{"formula": "diamond cubic Si", "case": "Ta interstitial (Taᵢ), charge +2, spin 3/2, about Td symmetry, nucleus: Si with 4 Si at 2.35 to 2.44 Å and 1 Ta at 2.79 Å, 2.79 Å from the atom with the most spin, mean of 6 alike", "xc": "PBEsol on HSE06 geometries", "remark": "sensitive to the k-mesh", "integrated spin magnetization in the atom's Voronoi volume [electrons]": 0.100}